First-principles data

1. the reaction Al(N(CH3)2)2(acac)* → Al(N(CH3)2)(acac)* + N(CH3)2* on Al/Ru-terminated RuAl(110), acac: acetylacetonate: harmonic transition-state theory on RPBE//rev-vdW-DF2 (remark: the reactant is unbound in this method, so this means little) log10 of the forward rate coefficient in s⁻¹ at 200 °C 4.4, log10 of the forward rate coefficient in s⁻¹ at 300 °C 6.0, log10 of the forward rate coefficient in s⁻¹ at 400 °C 7.1
2. reaction AlH3(N(CH3)3)* → AlH2(N(CH3)3)* + H* on Al/Ni-terminated NiAl(110) precovered with 2.1 PF3 per nm², A = 0.94 nm²: RPBE//rev-vdW-DF2 Ea from the adsorbed reactant 0.14 eV, apparent activation energy relative to the gas-phase reactant -0.83 eV, transition-state destabilization relative to the clean surface, both energies referenced to the gas (positive = less stable) 0.12 eV
3. splitting of surface-bound AlH(CH3)2 into surface-bound Al(CH3)2 and H on the Al/Co-terminated (110) face of CoAl already carrying 3.3 CH2CHCH2 adsorbates per square nanometer, A = 0.91 nm²: rev-vdW-DF2 (remark: this method missed its lab check on clean surfaces' barriers) Ea from the adsorbed reactant 0.18 eV, activation energy of the reverse reaction from the separately adsorbed products 0.43 eV, apparent activation energy relative to the gas-phase reactant -2.21 eV, transition-state destabilization relative to the clean surface, both energies referenced to the gas (positive = less stable) 0.32 eV
4. the reaction TiF4* + SiCl3* → TiF3* + SiCl3F* on Si/Ti-terminated Ti5Si3(0001): optB88-vdW//rev-vdW-DF2 (remark: the same calculation in rev-vdW-DF2 missed its lab check; the program warned about an electronic state; the barrier may be too low, as DFT didn't follow the whole path; a much lower path may exist) barrier height from the separately adsorbed reactants 1.57 eV
5. a-In–Ga–Zn–O with cation ratio In:Ga:Zn = 2:1:2, Zn atom (bonded to 3 O; to 4 O without the defect; 1.77 Å from the defect) at an O vacancy with one H 3.5 Å away (charge -1; as H on metal; the missing O was bonded to 2 In and 1 Zn; the metals nearest to the vacant site are In at 1.6 Å, Zn at 1.7 Å, Zn at 1.8 Å, In at 3.6 Å and Zn at 4.0 Å): HSE06 on r²SCAN geometries (remark: such values missed their lab check; a learned potential made the glass; metals trap two of the electrons, and in HSE06 such forms are almost never as stable as charge +1) ⁶⁷Zn quadrupolar coupling constant C_Q 11.0 MHz
6. diamond cubic Si (space group Fd-3m), Cd on Si's site, net spin 1 μB at charge -1 and 0 μB at charge -2: HISS (remark: such barriers missed their lab check, and real ones can be far lower) classical electron capture barrier at charge -1 from the configuration coordinate diagram 0.08 eV, nonradiative electron capture barrier in the Marcus approximation, charge state -1 before capture 0.10 eV, Marcus barrier for valence-band hole capture by the -2 charge state 1.06 eV
7. Ru at the Σ3 (112) coherent twin (symmetric tilt about [1-10]) in bcc W, taking the place of tungsten atoms, 8.13 solute atoms per square nanometre: DFT (r2SCAN) (remark: the solute changed the boundary's structure) closest Ru-W approach 2.64 angstrom, d_min(Ru-Ru) 2.74 angstrom, Bader partial charge on the Ru solute -0.56 e, Δδn (normal expansion, relative to clean GB) -0.16 angstrom
8. hexagonal lanthanum oxide, Zn dopant on a La site (Zn_{La}), charge 0, spin 1/2, about Cs symmetry, nucleus: La with 7 O at 2.31 to 2.70 Å, 2.7 Å from the atom with the most spin: r²SCAN on HSE06 geometries (remark: a lower, rearranged state exists) net spin within the atom's Voronoi cell 0.010 electrons
9. amorphous Ta3N5 network, reaction Ta-N + HCl → Ta-Cl + H-N of one molecule with one Ta-N bond, at one representative 2.04 Å Ta–N bond, attacked Ta coordinated by 5 N, leaving N by 4 Ta at 97°, 98° and 140° to that bond: r²SCAN+rVV10 (remark: a learned potential made the glass; other bonds change too; the molecule splits at another bond first; the attacked bond doesn't fully break) ZPE(products) − ZPE(free reactant molecule) − ZPE(empty glass) 0.15 eV
10. monoclinic ZrO2 (space group P21/c), Si on Zr's site next to a vacancy of O, charge 0, on the O site with 3 Zr at 2.05 to 2.16 Å, atom: Zr with 6 O at 2.02 to 2.18 Å, 2.2 Å from the defect: DFT (r2SCAN) net Bader charge on Zr in the ground state 2.61 e, shift in the QTAIM atomic charge of Zr from its value in the defect-free crystal -0.05 e
11. HfZrO4 (space group Pc), Al on Hf's site next to Al on Hf's site, polar orthorhombic phase, Hf and Zr in alternate (001) planes, charge -1, spin 1/2, about C1 symmetry, nucleus: Zr with 7 O at 2.03 to 2.33 Å, 2.22 Å from the atom with the most spin: DD-PBE0 on HSE06 geometries (remark: this charge is never the stable one) e²qQ/h (⁹¹Zr) -34.5 MHz, net spin within the atom's Voronoi cell -0.007 electrons
12. Nb (space group Im-3m), in shear on (112) along [11-1], other stresses relaxed: DFT (r2SCAN) (remark: the structure may change to another form before the highest stress) frequency of the softest non-translational phonon mode in a small supercell under 17.5% shear strain (negative values denote imaginary modes) 2.25 THz, frequency of the softest non-translational phonon mode in a small supercell under 28% shear strain (negative values denote imaginary modes) 1.82 THz